Q: What does optB88-vdW on rev-vdW-DF2 geometries give for an ordered monolayer of the phosphonic acid C6H7O3P (R-PO(OH)2 → RPO3H* + ½ H2, R = phenyl) on unmodified copper (111) (remark: this kind of calculation missed its lab check)?
A: The optimal packing density among 3.64, 4.55 and 5.21 (lowest energy per molecule) is 4.55 molecules/nm².

Task: estimate the r²SCAN+rVV10 result for the reaction BuCHCH2 → C6H12(CH3)* (in which the surface's Si-C bond parts, with what it took from the surface in brackets; BuCHCH2 = 1-hexene) on methylated amorphous SiO₂ as a model for SiOCH, with 2.8 Si–CH₃ nm⁻² and 1.4 OH nm⁻² (A = 1.45 nm² per cell) (remark: one patch of a glass that a learned potential made; the slab may have a lower form).
Answer: C–Si bond length of the newly formed bond in the product 1.85 Å and length of the new C-C bond in the product 1.52 Å

Q: What does ωB97X-D3(BJ) give for gaseous GeF3Br⁻ (doublet, anion of: bromotrifluorogermane)?
A: The ZPVE is 0.180 eV, the lowest normal-mode frequency (harmonic) is 84 cm⁻¹ and the highest harmonic frequency is 640 cm⁻¹.

Task: estimate the HSE06 hybrid DFT result for substitutional C_O in the a-SiO₂-based stack between W(110) electrodes, O excess 1.8 nm⁻² (distance to the outermost electrode plane 1.2 Å, interface 1, neighbours: 1 Si, 2 W, sheet density 8.8×10¹³ cm⁻²) (remark: one site in one model; not checked against measurements).
Answer: defect formation energy with E_F fixed at the electrode's Fermi level and graphite and O₂ molecules as reservoirs 3.55 eV

Q: What does DFT (PBEsol) give for anatase TiO2 with 1 Pb for Ti and 2 interstitial H in 8 formula units (lowest arrangement found, stress-free, space group P2, the ideal anatase cell's axes a ≤ b, single domain at 0 K and fixed strain) (remark: the same calculation in r2SCAN+rVV10 missed its lab check)?
A: The minimum eigenvalue of the total (electronic + ionic) dielectric tensor is 28.8, the intermediate principal static relative permittivity is 35.9 and the largest principal static dielectric constant is 40.2.

Q: What does r²SCAN ΔSCF give for an In atom (with a share of the trapped electrons; neighbours O at 2.20, 2.22 and 2.24 Å; nearest metal Zn at 2.96 Å; 3.88 Å from the defect) at interstitial H (charge -1; as a hydroxyl; nearest metals Zn at 2.3 Å, Ga at 2.3 Å, In at 2.5 Å, Ga at 2.8 Å and In at 2.8 Å) in amorphous InGaZnO4 (cooled at 3 K/ps) (remark: not checked against measurements; a learned potential made the glass; it may ionize in a larger cell; metals trap two of the electrons, and in HSE06 such forms are almost never as stable as charge +1; without the cell's charged background, about 0.2 eV higher per unit of positive charge)?
A: The In 3d core-level shift (CLS) from the mean In binding energy in the pristine film is -0.50 eV.

Q: What does r2SCAN meta-GGA give for N-doped Σ9 (114)[1-10] symmetric tilt grain boundary of fcc Ir (areal solute density 1/1.25 nm⁻²) (remark: not checked against measurements; the parted cell's thin grains changed as it relaxed)?
A: The FS segregation energy with the solute in its most stable site on either fracture surface, interstitial site in bulk Ir as zero (negative = bound) is -3.42 eV.

Task: estimate the r²SCAN+rVV10 result for the reaction Si-C + HF → Si-F + H-C of one molecule with one Si-C bond in a-SiCN:H with 21 at.% H (modeled as Si₄₆N₃₂C₂₆H₂₈) (one representative site: d(Si–C) = 1.88 Å, attacked Si neighbors 4 C, leaving C neighbors 1 H + 3 Si, ∠Si–C–X = 92°, 113°, 137° from this bond) (remark: not checked against measurements; the glass is a bond-switching model; this glass's gap and easiest reactions may be those of defects).
Answer: energy of the molecular precursor state relative to the gas-phase molecule plus the empty glass -0.14 eV

Task: estimate the DFT-LDA result for wurtzite-type GaN containing Si at 6.25% of cation sites and charge-balancing cation vacancies at 2.08% of cation sites (fully relaxed Ga₄₄Si₃N₄₈ supercell, one special quasi-random structure) (remark: not checked against measurements).
Answer: unit-cell dimension a 3.138 Å and lattice parameter c 5.121 Å

Task: estimate the r2SCAN meta-GGA result for Sb on Ga's site in beta-Ga2O3 (C2/m) (charge 0, on the Ga site with 6 O at 1.94 to 2.07 Å) (remark: such values missed their lab check).
Answer: initial-state O 1s core-level binding-energy shift relative to the perfect crystal (single atom 2.1 Å from the defect center, lower value of the 2 inequivalent sites at that distance) -0.24 eV, average initial-state O 1s core-level shift (CLS, binding-energy scale) from pristine bulk for 2 atoms in the shell 2.1 Å from the defect center, higher in value of the shell's 2 environments 0.23 eV, O 1s E_B(defective) − E_B(pristine) in the initial-state picture for an atom 2.2 Å from the defect centre -0.03 eV, initial-state O 1s core-level shift (CLS) in binding energy vs. pristine bulk, mean over 2 atoms 2.4 Å from the defect centre -0.19 eV and initial-state O 1s core-level shift (CLS) in binding energy vs. pristine bulk, mean over 2 atoms 3.3 Å from the defect centre 0.23 eV

Q: What does CCSD(T)//PBE0-D3(BJ) give for the gas-phase reaction CH3C(CH3)NH → CH3CNH + CH3?
A: The reaction enthalpy at 298 K is 368.7 kJ/mol.

Task: estimate the HSE06 hybrid DFT result for C on N's site next to a vacancy of B in BN (F-43m) (in its lowest form at each charge) (remark: not checked against measurements).
Answer: acceptor ionization energy (0/-) 2.09 eV, dε(0/-1)/dP, referenced to the VBM 1 meV/GPa and pressure derivative of the (0/-1) level depth below the conduction-band minimum 3 meV/GPa

Task: estimate the PBEsol on HSE06 geometries result for a substitutional Mo impurity at the Hf site (Mo_Hf) in baddeleyite-type HfO₂ (charge -1, spin 3/2, about C1 symmetry, nucleus: O with 2 Hf at 2.02 to 2.10 Å and 1 Mo at 2.11 Å, 2.11 Å from the atom with the most spin).
Answer: isotropic ¹⁷O hyperfine constant A_iso 2.52 MHz, axial component of the ¹⁷O hyperfine tensor, (A∥ − A_iso)/2 1.36 MHz, ¹⁷O quadrupole coupling constant -2.03 MHz and integrated spin magnetization in the atom's Voronoi volume 0.079 electrons

Task: estimate the rev-vdW-DF2 result for Co(CH3C(O)CHC(CH2)O)(acac) adsorbed on Al/Co-terminated CoAl(110) (acac: acetylacetonate) (remark: the program warned about an electronic state).
Answer: net charge of the adsorbed species by Bader analysis -1.52 e, ΔWF on adsorption, 1.6 nm² per adsorbate -0.84 eV and largest harmonic frequency of the adsorbed species 3102 cm⁻¹

Q: What does ωB97M-V/SMD//B3LYP-D4 give for the first transition state in the aqueous cleavage of the Si-H bond of Si(OSiH3)2(SiH3)-H (a cluster model of silicon's native oxide) by water (3 further explicit waters, in pure water, associative path; at this point: Si-O forms and 2 H transfers)?
A: The Wiberg bond index (WBI) for the Si-H bond to the departing group is 0.84, the IAO charge on the central Si atom is 1.23 e, the q_IAO(leaving H) is -0.22 e and the Wiberg bond order (WBO) of the forming silicon–oxygen bond is 0.49.

Task: estimate the rev-vdW-DF2 on r²SCAN+rVV10 geometries result for the reaction Si-O + H2O → Si-OH + H-O of one molecule with one Si-O bond in porous OSG (SiCOH) with CH3/Si = 2/3 (Si₂₇C₁₈O₄₅H₅₄ cell) (one representative site, d(Si–O) = 1.63 Å, ∠Si–O–Si = 134°, attacked Si bound to 3 O + 1 C, leaving O to 2 Si) (remark: the same calculation in r2SCAN+rVV10 missed its lab check on reaction energies; the glass is a bond-switching model).
Answer: product-state energy with the free molecule plus empty glass as the zero of energy (negative = more stable) -0.12 eV

Task: estimate the HSE06 on r²SCAN geometries result for an In atom (bonded to 6 O at 2.08 to 2.26 Å) in a-In–Ga–Zn–O with cation ratio In:Ga:Zn = 2:2:1 (undefected host, quenched structure no. 2) (remark: such values missed their lab check, which had only other elements; a learned potential made the glass).
Answer: nuclear quadrupole interaction constant C_Q(¹¹⁵In) -255 MHz

Task: estimate the ωB97M-V//ωB97X-D3(BJ) result for the dissociation of gas-phase SiFBr₂I⁺ into SiFBr₂⁺ and I (remark: not checked against measurements).
Answer: dissociation energy at 0 K 1.04 eV

Q: What does rev-vdW-DF2//r²SCAN+rVV10 give for Si(100)-(2×1) with one H on each dimer atom and adsorbed CF₃ (0.85 intact molecules per nm²) (remark: not checked against measurements; at best metastable, as a reacted form is lower in r2SCAN+rVV10; a bond of the surface opens)?
A: The adsorption energy, defined as E(adsorbate/surface) − E(surface) − E(free adsorbate) is -0.88 eV.

Task: estimate the a collision-limit estimate on PBE0-D3(BJ) result for the gas-phase reaction HfCl3(NHEt) → HfCl3 + NHEt (remark: not checked against measurements).
Answer: log₁₀ of the upper-bound high-pressure-limit rate coefficient in s⁻¹ at 200 °C -26.7, log₁₀ of the upper-bound high-pressure-limit rate coefficient in s⁻¹ at 300 °C -18.8 and log₁₀ of the upper-bound high-pressure-limit rate coefficient in s⁻¹ at 400 °C -13.2

Q: What does RPBE give for Hf2PbC (P63/mmc) (remark: not checked against measurements)?
A: The a-axis ρ₀λ figure of merit in the constant-mean-free-path approximation is 10.1 ×10⁻¹⁶ Ω m², the (ρ₀λ)_c, constant mean free path is 45.2 ×10⁻¹⁶ Ω m² and the direction-averaged ρ₀λ product (constant mean free path approximation) is 13.6 ×10⁻¹⁶ Ω m².

Q: What does r²SCAN+rVV10 on rescaled rev-vdW-DF2 geometries give for Al in place of one Nb atom 4.6 Å below the Nb(110) surface (remark: the same calculation in rev-vdW-DF2 missed its lab check on pure metals)?
A: The formation energy of substitutional Al on the Nb site (referenced to the elemental solids) is -0.82 eV.

Q: What does RPBE on rescaled r²SCAN geometries give for a freestanding 1.9-nm-thick (10-10)-oriented thin film of Os (P6₃/mmc) (16 atomic planes, both surfaces ending in Os 0.79 Å above the adjacent plane as cut) (remark: functionals differ widely on its moments)?
A: The DOS at E_F is 0.848 states/(eV atom).

Task: estimate the r²SCAN+rVV10 + spin-orbit coupling result for 2V_Se (adjacent, on opposite sides of the layer) in free-standing monolayer 1T-PtSe₂ (remark: an unsure charge correction; such values missed their lab check).
Answer: (2+/+) defect level above the top of the valence band -0.78 eV, (2+/+) defect level below the bottom of the conduction band 2.18 eV and ε(+2/+1) − E_vac -6.53 eV

Q: What does r²SCAN-D4//PBE0-D3(BJ) give for the gas-phase reaction Sc(OMe)3 + NH3 → Sc(NH2)(OMe)2 + MeOH (remark: not checked against measurements)?
A: The reaction enthalpy at 298 K is 75.8 kJ/mol.

Task: estimate the B2GP-PLYP-D3(BJ)//ωB97X-D3(BJ) result for the gas-phase dissociative ionization e⁻ + Ir(acac)(chd) → Ir(acac) + chd⁺ + 2 e⁻ (acac: acetylacetonato, chd: 1,3-cyclohexadiene) (remark: not checked against measurements).
Answer: thermochemical threshold at 0 K 12.61 eV

Q: What does optB88-vdW//rev-vdW-DF2 give for the bond scission of adsorbed CH₃C(CH)CH₂ that gives CH₃C(CH)CH* and H* on molybdenum (110) (remark: not checked against measurements)?
A: The reaction energy for separately adsorbed reactants and products is -0.43 eV.

Q: What does rev-vdW-DF2//r²SCAN+rVV10 give for the reaction RuCp2 → C10H9Ru* + H* (dissociative adsorption) on Pt(111), with a quarter layer of O in fcc hollows (2×2) (A = 1.07 nm² per surface cell) (remark: r2SCAN+rVV10 missed its lab check on barriers; a higher saddle may lie on the way; its electronic state is in doubt; the saddle covers only a later part of the step)?
A: The E_act, measured from the start of the reaction coordinate is 0.01 eV, the transition-state energy relative to the separated reactants is -0.77 eV, the reverse reaction barrier is 0.10 eV and the E_a,overall (largest energy increase from any state to a later one) is 0.01 eV.

Q: What does ωB97M(2)//PBE0-D3(BJ) give for the gas-phase reaction Zn(iPr)Cl → ZnHCl + propene (remark: not checked against measurements)?
A: The reaction enthalpy at 298 K is 90.8 kJ/mol.

Task: estimate the CCSD(T)//ωB97X-D3(BJ) result for the gas-phase dissociative ionization e⁻ + TaCl(OMe) → TaCl⁺ + OCH3 + 2 e⁻ (remark: not checked against measurements; a ground state's spin is unsure).
Answer: thermochemical threshold at 0 K 13.00 eV

Task: estimate the CCSD(T)//ωB97X-D3(BJ) result for the gas-phase dissociative electron attachment e⁻ + GaMe2(vinyl) → GaMe2⁻ + C2H3 (remark: not checked against measurements).
Answer: thermochemical threshold at 0 K 2.63 eV

Task: estimate the ωB97M-V//ωB97X-D3(BJ) result for the gas-phase dissociation GaH2(NEtMe)⁺ → GaH(NEtMe)⁺ + H (remark: not checked against measurements).
Answer: dissociation energy at 0 K 1.96 eV